First-principles data

## clean Ru(0001) surface, reaction Ru(dmbd)(CO)3 → C9H9O3Ru* + H* (by C-H scission; Ru(dmbd)(CO)3 = tricarbonyl(2,3-dimethylbutadiene)ruthenium), in-plane cell area 1.01 nm², pressure of the gas 10 Pa
transition-state theory on r2SCAN+rVV10 results
remark: this method missed its lab check on sticking probabilities; with estimated vibrations
log10(A / s⁻¹) for the reaction from the adsorbed state at 250 °C: 14.1
log10(k/s⁻¹) from the adsorbed state at 250 °C: 11.2

## Mo(NMe2)4 adsorbed on bare β-Mo2N(001), molecularly adsorbed at 0.69 per nm²
r2SCAN+rVV10 results
remark: the surface is metastable, as it has a lower form
total Bader charge summed over the adsorbate atoms, net of nuclear charge: -0.50 e
change in work function on adsorption (ΔΦ): -0.85 eV

## diamond cubic silicon [Fd-3m, no. 227], B–vacancy defect pair (B(Si)–V(Si)), charge -1, spin 1, about C3v symmetry, nucleus: Si with 3 Si at 2.36 to 2.37 Å, with the most spin, mean of 3 alike
PBEsol on HSE06 geometries results
remark: the isotropic part lacks core polarization
isotropic ²⁹Si hyperfine parameter A_iso: -203 MHz
A_dip(²⁹Si) (A∥ = A_iso + 2A_dip): -14.5 MHz

## Ru3YB2 [P6/mmm, no. 191], r²SCAN geometry
LAK results
resistivity–mean free path product for transport along a, constant-λ approximation: 13.0 ×10⁻¹⁶ Ω m²
c-axis ρ₀λ figure of merit in the constant-mean-free-path approximation: 8.61 ×10⁻¹⁶ Ω m²
ρ·λ (constant-MFP model, with ρ taken as 3/Tr σ): 11.1 ×10⁻¹⁶ Ω m²

## gas-phase reaction TaF4(NCO) → TaF4 + NCO
a collision-limit estimate on r2SCAN-D4//PBE0-D3(BJ) results
remark: not checked against measurements
log10(k∞,max/s⁻¹) at 200 °C: -29.6
log10(k∞,max/s⁻¹) at 300 °C: -21.1
log10(k∞,max/s⁻¹) at 400 °C: -15.2

## the aqueous equilibrium [VO2Cl(H2O)3] + Cl⁻ + H⁺ ⇌ [VOCl2(OH)(H2O)2] + H2O
ωB97M-V/C-PCM//B3LYP-D4 with no outer waters and a literature proton hydration energy results
remark: not checked against measurements, and ωB97M-V/SMD's mean absolute error on binding constants is 8.1 log units
log K at 25 °C: -0.1

## dissociation of adsorbed CH3N(CH3)CH2C(CH2)O into adsorbed CH3N(CH2)CH2C(CH2)O and H on Cu(111)
rev-vdW-DF2 results
remark: this method missed its lab check
intrinsic activation energy of the surface step, from the adsorbed reactant: 1.26 eV

## two-atom system of uncharged Pt and Hg in free space, lowest-energy state found, zero impact parameter, as a function of c.m. collision energy
scalar-relativistic r2SCAN results
remark: not checked against measurements; lacks spin-orbit coupling, which matters here
distance of closest approach at 1 eV: 2.095 Å
distance of closest approach at 3 eV: 1.979 Å
distance of closest approach at 10 eV: 1.786 Å
distance of closest approach at 30 eV: 1.564 Å
distance of closest approach at 100 eV: 1.294 Å

## a-SiO2 with an OH site density of 4.1 sites/nm², reaction O-H* + Ru(EtCp)2 → O-Ru(EtCp)* + EtCpH (Ru(EtCp)2 = bis(ethylcyclopentadienyl)ruthenium) at a full inhibitor layer of dichlorodimethylsilane (bound by SiMe2Cl2 + H* → SiC2H6Cl* + HCl; 2.8 per nm²), in-plane cell area 1.45 nm², pressure of the gas 10 Pa
transition-state theory on optB88-vdW//r2SCAN+rVV10 results
remark: not checked against measurements; one patch of a glass that a learned potential made; the slab has a lower form; with estimated vibrations
lg(r_net / s⁻¹) per site, competing pathways excluded, T = 150 °C: -20.3
lg(r_net / s⁻¹) per site, competing pathways excluded, T = 250 °C: -16.7
lg(r_net / s⁻¹) per site, competing pathways excluded, T = 350 °C: -14.5

## vapor-phase elimination of atomic F from CH2FCHF to give CH2FCH, parent molecule: 1,2-difluoroethyl radical
ωB97M-V//ωB97X-D3(BJ) results
remark: not checked against measurements; a ground state's spin is unsure
0 K bond dissociation energy: 5.26 eV

## Al2O3(0001) (α phase, clean surface), surface Al atom (bonded to 3 O, and to C of the adsorbate; 0.4 Å above the adsorbate-free surface's top heavy atom) beside intact adsorbed hexafluorobutadiene, coverage 0.73 × 10¹⁴ cm⁻²
HSE06 ΔSCF on r2SCAN+rVV10 geometries results
remark: its lab check passed, but had no case like this
Al 2p3/2 chemical shift referenced to the substrate's own Al 2p3/2 line: -1.01 eV

## reaction Ir(CH2CHCCH2)(Cp)* → Ir(Cp)* + CH2CHCCH2* on Ir(111)
RPBE//rev-vdW-DF2 results
remark: this method puts whole depositions too far uphill
energy of reaction with all species adsorbed separately: -0.51 eV

## Al3Ru2 [I4/mmm, no. 139], Ru antisite on the Al site (Ru(Al)), Al 4e site
PBEsol + dilute-defect thermodynamics results
remark: not checked against measurements; it's magnetic in only some functionals
effective defect formation energy in the stoichiometric compound at low temperature: 1.83 eV

## gaseous MoCl5(NMe3), name: pentachloro(trimethylamine)molybdenum
ωB97M-V//ωB97X-D3(BJ) results
remark: not checked against measurements
AIE (cation is a loosely bound fragment complex): 8.18 eV
vertical first electron affinity: 3.79 eV

## free-standing (001) slab of monoclinic (P21/c) HfO2 with 6 cation layers, after adsorption of 1 HCl per 26 Å² on each of the two surfaces
one-shot HSE06 on r2SCAN+rVV10 orbitals and geometries results
remark: not checked against measurements; sensitive to the arrangement of H; the k-mesh can miss a band edge
average bulk-based EA of the two surfaces: 2.88 eV

## surface reaction SiClF* → SiF* + Cl* on the Si-terminated PtSi(011) surface (axes b < a < c)
optB88-vdW//rev-vdW-DF2 results
remark: the same calculation in rev-vdW-DF2 missed its lab check
intrinsic activation energy of the surface step, from the adsorbed reactant: 0.47 eV

## dissociative electron ionisation of an isolated CuH2 molecule into CuH⁺, atomic hydrogen and 2 outgoing electrons
r2SCAN-D4//ωB97X-D3(BJ) results
remark: not checked against measurements
0 K thermochemical threshold energy: 11.06 eV

## two-atom system of uncharged V and I in free space, CM-frame energies, classical scattering off the repulsive wall of the lowest electronic state found
scalar-relativistic LDA results
remark: not checked against measurements
cross section for momentum transfer at an energy of 100 eV: 4.67 Å²
cross section for momentum transfer at an energy of 300 eV: 2.87 Å²
cross section for momentum transfer at an energy of 1000 eV: 1.48 Å²
cross section for momentum transfer at an energy of 3000 eV: 0.765 Å²

## gas-phase dissociation Mo(CO)3(CNMe)⁺ → Mo(CO)2(CNMe)⁺ + CO, CNMe: methyl isocyanide
ωB97M-V//ωB97X-D3(BJ) results
remark: not checked against measurements; far from the other functionals; a ground state's spin is unsure
energy of dissociation at 0 K: 1.41 eV

## biaxially strained (−1.5%) clean Si(001)-(2×1), reaction Ge (adatom) + Si (top layer) → Ge (top layer) + Si (adatom) (an adatom's exchange into the top layer), A = 2.29 nm² per surface cell
RPBE//r2SCAN+rVV10 results
remark: not checked against measurements; a bare dimer is flat rather than buckled in some state; a spin crossing wasn't calculated; its electronic state is in doubt
forward activation energy: 1.27 eV
ΔE‡_rev: 0.92 eV

## vapor-phase elimination of atomic I from SnOI2 to give SnOI
ωB97M-V//ωB97X-D3(BJ) results
remark: not checked against measurements
0 K bond dissociation energy: 1.63 eV

## α-SnO [P4/nmm], Bi on Sn's site
DD-RSH-CAM results
remark: this method missed its lab check
most positive stable charge: 1 e
lowest stable defect charge state: 0.00 e

## amorphous In-Ga-Zn-O (In:Ga:Zn = 1:1:2), O atom (neighbours Zn at 1.90 Å (which has 4 O), Zn at 1.93 Å (4 O), In at 2.14 Å (5 O)), defect-free quenched configuration #5
HSE06 ΔSCF on r2SCAN geometries results
remark: not checked against measurements; a learned potential made the glass
oxygen 1s core-level binding energy minus its mean value in the film without defects: -1.00 eV

## hydroxylated m-ZrO2(-111) slab carrying 4.5 bridging OH per nm², reaction Zr(NMe2)4 → Zr(NMe2)3* + NMe2* (Zr(NMe2)4 = tetrakis(dimethylamido)zirconium) at a full inhibitor layer of (dimethylamino)trimethylsilane (bound by SiMe3(NMe2) + H* → SiC3H9* + C2H7N; 3.0 per nm²), less one molecule per cell,, A = 1.33 nm² per cell
HSE06-D3(BJ)//r2SCAN+rVV10 results
remark: not checked against measurements; other bonds change too
energy of the adsorbed products relative to the separated reactants: -1.79 eV

## corundum-type gallia, Cu in an interstitial position (Cu(i))
DD-RSH-CAM results
remark: a lower state may be missing; less sure for a partly filled d or f shell; the host's gap may be too wide; this method missed its lab check
E(3+/2+) - E_VBM: 1.66 eV
E_CBM - E(3+/2+): 4.24 eV
E(2+/+) - E_VBM: 4.46 eV
E_CBM - E(2+/+): 1.44 eV

## reaction Ir(EtCp)(cod)* → Ir(cod)* + (EtCp)* on Al/Ir-terminated IrAl(110), cod: 1,5-cyclooctadiene
harmonic transition-state theory on r2SCAN+rVV10//rev-vdW-DF2 results
remark: the same calculation in rev-vdW-DF2 missed its lab check on barriers; the saddle is mainly another motion than the bond's breaking
log10 of the forward rate coefficient in s⁻¹ at 200 °C: 1.6
log10 of the forward rate coefficient in s⁻¹ at 300 °C: 3.5
log10 of the forward rate coefficient in s⁻¹ at 400 °C: 4.9
log10(k_rev/s⁻¹) at 300 °C, per site at unit coverages: -16.2
log10 of the reactive sticking coefficient at 300 °C: -4.5

## reaction of HF with In(OH)2(H2O)–OIn(OH)2(H2O) (model compound for In2O3) that cleaves the In–O linkage in aqueous solution, alternative path (not the lowest found) with the incoming ligand adding to the metal first, 3 extra explicit waters, 1 M etchant
r2SCAN-D4/SMD//B3LYP-D4 results
remark: this method missed its lab check; the metal has fewer neighbors than in many solids, so may react far more easily than its film; the metal may hold too few waters; ωB97M-V's barriers on metals are below measured ones; forms with a further bridge, which can be much lower, were left out
Gibbs free energy barrier at 25 °C (largest rise from the reactants or any preceding minimum): 63.3 kJ/mol

## SiH4 on the (110) surface of tungsten
rev-vdW-DF2 results
zero-point energy change on adsorption (ΔZPE): -0.02 eV
q_Bader(ads): -0.67 e
adsorption-induced work function change at a coverage of one adsorbate per 1.14 nm²: -0.20 eV
largest harmonic frequency of the adsorbed species: 2165 1/cm

## gas-phase reaction MoOI3 → MoOI2 + I
CCSD(T)//PBE0-D3(BJ) results
remark: not checked against measurements
molar reaction enthalpy at 298 K: 206.2 kJ/mol

## a-InGaZnO4 (low density, 5.24 g/cc), O atom (bonded to 2 In, 1 Ga and 1 Zn; 3.42 Å from the defect) at interstitial H (charge +1; as a hydroxyl; nearest metals In at 2.6 Å, In at 2.7 Å, Ga at 3.0 Å, Ga at 3.1 Å and Zn at 3.1 Å)
HSE06 on r2SCAN geometries results
remark: such values missed their lab check; a learned potential made the glass
¹⁷O quadrupole coupling constant (C_Q): -2.60 MHz

## h-boron nitride [P63/mmc, no. 194], K on the B site (K(B))
r2SCAN+rVV10 with HSE06 band edges results
remark: a further charge may be stable
most positive stable charge: 0.00 e
lowest stable defect charge state: -2 e

## a regular Zn-O bond near the interface of amorphous Al2O3 on amorphous InGaZn4O7, 0.2 Å into the amorphous Al2O3 from interface 1, total charge 0, reaction: among the atoms of Zn-O + HF, a step that breaks Zn-O, O-H, O-Al, Al-O, Al-O, Al-O, Al-O and F-H and forms Ga-O, O-Al, O-Al, O-Al, Al-O, Al-F, Al-O, Al-O, Al-O, Al-F, Al-O and O-H
DFT-HSE06 results
remark: one path at one site in one model; a more direct path may be much lower; an end point may not be fully relaxed; may include a change elsewhere in the stack; more than one step, with one saddle converged; the path dips below its start; not checked against measurements
forward reaction barrier: 0.23 eV